DFT results

PET-MAD-S 1.6 (machine-learned potential) gives SrMg (Pm-3m) (at 4 GPa) a mean atomic volume of 32 Å³ per atom.